Calculated properties

ordered PtS$_{0.75}$Se$_{1.25}$ [Pm, #6], two-dimensional structure, 1 layer; vdW-DF-cx (remark: doubtful); electron affinity 4.42 eV
Ta$_{2}$Zr [Fd$\bar{3}$m, #227]; HSE; density of states within about 0.4 eV of the Fermi level 1.735 states/eV per atom
CuMo$_{5}$Nb$_{6}$ [Immm, #71]; PET-OMat-S (machine-learned potential); bulk modulus 199 GPa
Al$_{4}$Ir$_{2}$Mn [R$\bar{3}$m, #166], (0001) surface plane, 20.1 Å film; MVS; density of states within about 0.2 eV of the Fermi level 0.324 states/eV per atom; spin polarisation near the Fermi level -42.46 %; largest spin moment on one atom 3.623 μB
As$_{9}$Ga$_{3}$La$_{6}$Pt$_{2}$Rh$_{10}$ [P2, #3], far pair; BEEF-vdW; density of states within about 0.4 eV of the Fermi level 0.682 states/eV per atom
zinc blende Si$_{0.5}$Ge$_{0.5}$ [F$\bar{4}$3m, #216], Li$_\text{Si}$, 1 in 27; GGA-PBEsol (remark: doubtful); substitution energy 1.54 eV
CuIrNi$_{6}$Ru$_{8}$ [C2/m, #12]; GGA-PBEsol; volume 12.3 Å³ per atom
Ge$_{2}$MoZr$_{2}$ [P4/mbm, #127]; GGA-PBEsol; elastic constant C33 251.3 GPa; elastic constant C44 125.5 GPa; Poisson's ratio (Hill average) 0.257; longitudinal speed of sound in a polycrystal 6.046 km/s; transverse speed of sound in a polycrystal 3.459 km/s; elastic Debye temperature 441.4 K
CoRhTaZn [I$\bar{4}$m2, #119], (100) surface plane, 4.0 Å film; LDA; calculated band gap 0.00 eV
diindium selenide [P6$_{3}$/mmc, #194], (0001) surface plane, 16.9 Å film; r²SCAN; work function 3.45 eV
Ca$_{2}$GeP$_{2}$ [Cmc2$_{1}$, #36]; GGA-PBEsol; energy of formation -0.84 eV per atom
CaRuSn [P4/nmm, #129]; PET-OMAD-S (machine-learned potential); energy of formation -0.40 eV per atom
AgAuInPd [I$\bar{4}$m2, #119], Pt$_\text{Pd}$, 1 in 8; HSE; substitution energy 0.31 eV
As$_{2}$HfNi$_{2}$ [P$\bar{3}$m1, #164], Hf$_\text{Ni}^{0}$, 30-atom cell; r²SCAN; density of states within about 0.4 eV of the Fermi level 0.466 states/eV per atom
PtSi$_{2}$ [Pnnm, #58], (100) surface plane, 11.3 Å film; HSE; calculated band gap 0.00 eV
AgAuPdSn [F$\bar{4}$3m, #216], (110) surface plane, 9.2 Å film; HSE (remark: doubtful); density of states within about 0.2 eV of the Fermi level 0.244 states/eV per atom
Co2NiAl4 [R3m], (11-20) surface, 6.8 Å film; EAM (force field); surface energy 2.13 J/m²
VCo3 [Pm-3m], As substituting for V, 1 in 8; GGA-PBEsol; density of states within about 0.4 eV of the Fermi level 1.031 states/eV per atom
O$_{6}$V$_{2}$W [P4$_{2}$/mnm, #136], (001) surface plane, 17.2 Å film; BEEF-vdW (remark: doubtful: the cells may differ in a second way, such as a distortion that only some of them made, so their differences needn't come from the stated change); spin polarisation near the Fermi level 43.35 %
La$_{3}$P$_{2}$Rh$_{9}$ [P$\bar{3}$m1, #164], S$_\text{P}$, 1 in 4; optB88-vdW; density of states within about 0.4 eV of the Fermi level 0.601 states/eV per atom
CdMgTe$_{5}$Zn$_{3}$ [Imm2, #44], (100) surface plane, 6.6 Å film; GGA-PBEsol; ionization potential 5.19 eV
As$_{2}$B$_{3}$InP$_{2}$ [Amm2, #38]; r2SCAN+D4; energy of formation 0.11 eV per atom
Si$_{4}$Sr$_{5}$, (010)-oriented film, about 7 Å thick; mBEEF; density of states within about 0.2 eV of the Fermi level 0.547 states/eV per atom
Pd$_{2}$S$_{2}$Y$_{7}$, (010)-oriented film, about 15 Å thick (on the ordered crystal's own axes), with Bi for the outermost Y; GGA-PBEsol; mean distance to the nearest neighbour 2.760 Å; height between the outermost atoms 14.71 Å; distance from a replaced site to the nearest atom of the rest of the film 2.775 Å
Sr2TiTaO6 [Fm-3m], neutral Sr vacancy, 30-atom cell; HSE; density of states within about 0.4 eV of the Fermi level 0.151 states/eV per atom
Cd4SeSTe2 [I-4]; mBJ; mean electron mass 0.17 electron masses
AuY$_{2}$Zn [P4/mmm, #123], Au$_\text{Zn}^{0}$, 32-atom cell; MS-PBEl; density of states within about 0.4 eV of the Fermi level 0.622 states/eV per atom
Ba2CaWO6 [C2/m], (010) surface, 8.8 Å film; SG4; electron affinity 2.64 eV
BiNiZr [Cmcm, #63], two-dimensional structure, 1 layer; BEEF-vdW; work function 4.25 eV
B$_{3}$Fe$_{7}$ [P6$_{3}$mc, #186], C$_\text{B}$, 1 in 12; GGA-PBEsol; lattice constant a 6.948 Å; lattice constant c 4.278 Å; mean distance from the doped site to its 6 nearest neighbours 1.966 Å; change in volume per atom -0.313 %
FeIrTa$_{3}$V$_{3}$ [R3, #146]; AM05 (remark: doubtful: it includes the strain energy of another functional's geometry); energy of mixing from V6FeIr and Ta6FeIr in the Pm-3 structure 26.57 meV/atom
Al$_{2}$AuCa [Cmcm, #63], (001) surface plane, 3.5 Å film; PET-MAD-S 1.6 (machine-learned potential); surface energy 1.34 J/m²